First-principles data

Task: estimate the optPBE-vdW result for Ti3Se4Te2 (P3m1).
Answer: N(E) within ~0.2 eV of E_F 0.412 states/eV per atom

Q: What does r2SCAN give for hcp Ir (+1.2% biaxial strain in the (11-20) plane)?
A: The ε_⊥ (normal to the (11-20) plane) is -0.844 %.

Q: What does PBEsol give for CaCdZn2Te4 (P-4m2)?
A: The m_e* is 0.12 mₑ.

Task: estimate the PBEsol+U result for Cd3Mn2SeTe4 (I-4m2) (on the lattice of Cd3Zn2SeTe4).
Answer: net magnetic moment μ 1.00 μ_B/atom

Q: What does r2SCAN give for SnGe2SiTe8 (P-4, No. 81) (remark: doubtful: it relaxed to a cell whose proportions differ from the given one's by over 8%)?
A: The m_e* is 0.55 mₑ.

Q: What does HSE06 give for Nb2Sc5O12 (C2/m, No. 12) (on the lattice of La5Nb2O12) (remark: doubtful: a missing or small moment may come from starting with too little spin, or none)?
A: The N(E) within ~0.4 eV of E_F is 0.080 states/eV per atom.

Task: estimate the PET-OMAD-S (machine-learned potential) result for Ga3ZnN4 (P-43m, No. 215).
Answer: formation energy from the elements -0.31 eV per atom

Q: What does SevenNet-0 (machine-learned potential) give for ordered Sr0.25Ca0.75O2 (P2, No. 3)?
A: The formation energy from the elements is -1.95 eV per atom.

Q: What does PET-OMAD-S (machine-learned potential) give for Ta2WTi (F-43m)?
A: The bulk modulus B_0 is 178 GPa.

Task: estimate the PBEsol result for ordered Zr0.5Ti0.5Si2 (Amm2, No. 38).
Answer: cell volume per atom 15.1 A^3/atom

Task: estimate the PBEsol result for InAl2P2Sb (P3m1) (remark: without LO-TO splitting).
Answer: maximum zone-center phonon frequency (no LO-TO splitting) 403 cm-1

Task: estimate the PBEsol result for Fe3Zn (P-6m2).
Answer: min. optical phonon freq. at Γ (imag. as negative) 103.5 cm-1